DFT results

According to r2SCAN+rVV10, A15 PdTi3 has a D(E) averaged from about 0.4 eV below to about 0.4 eV above E_F of 1.251 states/eV per atom.
According to r2SCAN+SOC, tetragonal AlMoNbW (space group No. 123) (SL with (m, n) = (2, 2)) has a D(E) averaged from about 0.4 eV below to about 0.4 eV above E_F of 0.744 states/eV per atom.
According to r2SCAN+D3(BJ)-ATM, Cu3Ti-type Cu3Sn has a D(E) averaged from about 0.4 eV below to about 0.4 eV above E_F of 0.256 states/eV per atom.
According to v2-sregTM, orthorhombic FeLaW (space group No. 74) has a D(E) averaged from about 0.4 eV below to about 0.4 eV above E_F of 1.081 states/eV per atom.
According to HSE06, Fe6AlGa (space group P4/mmm) (1 + 1 superlattice) (remark: doubtful: the cells may be in different spin or electronic states, so their differences needn't come from the stated change) has a D(E) averaged from about 0.4 eV below to about 0.4 eV above E_F of 0.415 states/eV per atom, a spin polarization near the Fermi level of -43.03 % and a maximum spin magnetic moment on a single atom of 2.924 Bohr magnetons.
According to PBEsol, tetragonal C4LaY (space group No. 129) (SL with (m, n) = (2, 2)) has a D(E) averaged from about 0.4 eV below to about 0.4 eV above E_F of 0.298 states/eV per atom.
According to SCAN, Ti3Au (space group P4/mmm) has a D(E) averaged from about 0.4 eV below to about 0.4 eV above E_F of 0.951 states/eV per atom.
At the LDA level, hexagonal ordered TiSe0.5S0.5 (space group No. 187) (SL with (m, n) = (1, 1)) shows a D(E) averaged from about 0.4 eV below to about 0.4 eV above E_F of 0.568 states/eV per atom.
According to HISS, NiGe2 (space group Fm-3m) has a D(E) averaged from about 0.4 eV below to about 0.4 eV above E_F of 0.269 states/eV per atom, a Hill shear modulus of 38.94 GPa, an aggregate Young's modulus Y (VRH) of 106.1 GPa, an elastic stiffness constant C11 of 173.2 GPa, an elastic stiffness constant C12 of 106.3 GPa and an elastic stiffness constant C44 of 43.12 GPa.
At the PBEsol level, orthorhombic AuRhSr4 (space group No. 59) (SL with (m, n) = (2, 2)) shows a D(E) averaged from about 0.4 eV below to about 0.4 eV above E_F of 0.426 states/eV per atom.
According to PBEsol, MnCuCo4Sn2 (space group P4/mmm) (2 + 2 superlattice) has a D(E) averaged from about 0.4 eV below to about 0.4 eV above E_F of 0.981 states/eV per atom, a spin polarization near the Fermi level of -18.59 % and a maximum spin magnetic moment on a single atom of 3.020 Bohr magnetons.
At the PBEsol level, rhombohedral ordered RuSi0.5Ge0.5 (space group No. 166) (SL with (m, n) = (2, 2)) shows a D(E) averaged from about 0.4 eV below to about 0.4 eV above E_F of 0.198 states/eV per atom.